Simulation summary

| Formula | System | Theory | Remark | Result |
|---|---|---|---|---|
| C_O-H complex near the a-Al<sub>2</sub>O<sub>3</sub>/a-InGaZn<sub>4</sub>O<sub>7</sub> interface | in the amorphous Al<sub>2</sub>O<sub>3</sub>, 0.3 Å away from interface 1 | r²SCAN | one site in one model; a metastable level in HSE06; includes a wider rearrangement of the stack; the same calculation in HSE06 missed its lab check | (+4/+3) charge transition level above the VBM of amorphous InGaZn<sub>4</sub>O<sub>7</sub> 0.09 eV |
| interstitial O near the a-HfO<sub>2</sub>/a-InGaZn<sub>4</sub>O<sub>7</sub> interface | d = 2.4 Å from interface 1 into a-HfO<sub>2</sub>, first shell: 3 Hf / 1 O (charge +2), 4 Hf (charge -2) | HISS | one site in one model; includes a wider rearrangement of the stack; the defect moves or rebonds away from this site; not converged with the cell's size; the same calculation in HSE06 missed its lab check | (0/-2) charge transition level above the VBM of amorphous InGaZn<sub>4</sub>O<sub>7</sub> 2.73 eV |